Simulation summary

[r²SCAN] titanium beryllium boride (Ti3BeB5) (Cmcm, No. 63): volume = 9.1 Å³/atom
[r²SCAN+rVV10] F6NOSb (P1, No. 1): bulk modulus = 20 GPa